DFT results

With LDA, we obtain for NaAlSe2 [R3m] a hole effective mass m_h* harmonically averaged over directions of 0.539 m0.